formula; case; functional; remark; ⁶⁷Zn quadrupolar coupling constant C_Q [MHz]
amorphous Ga-Zn-O with Ga:Zn = 1:5; "Zn atom (bonded to 3 O and 1 H; to 4 O without the defect; 1.70 Å from the defect) at interstitial H (charge -1; as H on metal; nearest metals Zn at 1.6 Å, Zn at 1.7 Å, Zn at 2.4 Å, Zn at 2.4 Å and Zn at 3.0 Å)"; HSE06 on r2SCAN geometries; "such values missed their lab check; a learned potential made the glass; usually not the lowest form at this charge"; 13.7
amorphous Ga-Zn-O with Ga:Zn = 1:2; Zn atom (bonded to 4 O at 1.92 to 2.09 Å), quenched, defect-free, sample ID 5; HSE06 on r2SCAN geometries; "such values missed their lab check; a learned potential made the glass"; 17.4
amorphous In-Zn-O with In:Zn = 1:2; "Zn atom (bonded to 4 O; 2.46 Å from the defect) at interstitial H (charge +1; as a hydroxyl; nearest metals Zn at 2.4 Å, Zn at 2.4 Å, Zn at 2.5 Å, Zn at 2.6 Å and In at 2.6 Å)"; LAK on r2SCAN geometries; "such values missed their lab check; a learned potential made the glass"; -21.6
amorphous In-Zn-O with In:Zn = 1:5; "Zn atom (bonded to 4 O; 3.82 Å from the defect) at an O vacancy (charge 0; the missing O was bonded to 4 Zn; nearest metals Zn at 1.6 Å, Zn at 1.8 Å, Zn at 1.8 Å, Zn at 2.2 Å and Zn at 2.7 Å)"; HSE06 on r2SCAN geometries; "such values missed their lab check; a learned potential made the glass; it may ionize in a larger cell; the sign means little, as η is near 1"; -23.7
amorphous Ga-Zn-O with Ga:Zn = 1:1; "Zn atom (bonded to 3 O and 1 H; to 3 O without the defect; 1.69 Å from the defect) at an O vacancy holding two H (charge +2; as one H on metal and a hydroxyl; the missing O was bonded to 2 Ga and 1 Zn; nearest metals Zn at 1.7 Å, Ga at 1.8 Å, Ga at 3.0 Å, Ga at 3.1 Å and Ga at 3.6 Å)"; HSE06 on r2SCAN geometries; "such values missed their lab check; a learned potential made the glass; includes a lasting rearrangement of the glass"; -32.4
amorphous In-Zn oxide (In:Zn = 1:1); "Zn atom (bonded to 4 O; 3.82 Å from the defect) at interstitial H (charge +1; as a hydroxyl; nearest metals In at 2.4 Å, Zn at 2.4 Å, In at 2.7 Å, Zn at 2.7 Å and In at 2.7 Å)"; HSE06 on r2SCAN geometries; "such values missed their lab check; a learned potential made the glass"; 15.3
amorphous oxide with a metal composition of In:Ga:Zn = 2:1:3; "Zn atom (bonded to 4 O; 3.82 Å from the defect) at an O vacancy (charge +2; the missing O was bonded to 2 In and 1 Zn; nearest metals Zn at 2.1 Å, In at 2.4 Å, In at 2.8 Å, Zn at 3.1 Å and Zn at 3.1 Å)"; HSE06 on r2SCAN geometries; "such values missed their lab check; a learned potential made the glass; includes a lasting rearrangement of the glass"; -16.1